{"formula": "NaMnF₄", "sg": "C2/m", "case": "start: r²SCAN", "xc": "spin-polarised G0W0@r²SCAN", "E(lowest empty d) − E_CBM (G0W0, r2SCAN starting point) [eV]": 0.00}